Computed values

Compound & Space group & Case & Functional & Result \\
\hline
TiTaMnIr & - & (110) film, about 9 Å thick & DFT (PBEsol) & density of states within about 0.2 eV of the Fermi level 0.674 states/eV per atom; spin polarisation near the Fermi level -9.28 % \\
RhIr₈ & - & thin (100)-oriented layer, parent-cubic {110} orientation, with a thickness of about 8 Å & hybrid DFT (HSE06) & density of states within about 0.2 eV of the Fermi level 0.882 states/eV per atom \\
NbTi₂ & - & thin (001)-oriented layer, ~13 Å thick, outermost Ti replaced by Zr & hybrid DFT (HSE06) & density of states within about 0.2 eV of the Fermi level 1.251 states/eV per atom \\
monoclinic WTl₂Cl₄Br₂ & #12 & (110) slab, 11.4 Å thick film & DFT (r2SCAN) & density of states within about 0.2 eV of the Fermi level 1.219 states/eV per atom \\
hexagonal AlYMg & #194 & (101̄0) slab, 8.7 Å thick film & r2SCAN+SOC & density of states within about 0.2 eV of the Fermi level 0.965 states/eV per atom \\
tetragonal Ru₅Zr₄Y & #123 & (110) slab, 6.9 Å thick film & DFT (PBEsol) & density of states within about 0.2 eV of the Fermi level 1.026 states/eV per atom \\
tetragonal Mg₂Ba₃ & #123 & (110) slab, 9.1 Å thick film & hybrid DFT (HSE06) & density of states within about 0.2 eV of the Fermi level 1.091 states/eV per atom \\
rhombohedral Sn₂AuSb & #166 & (112̄0) slab, 8.4 Å thick film & TM & density of states within about 0.2 eV of the Fermi level 0.452 states/eV per atom \\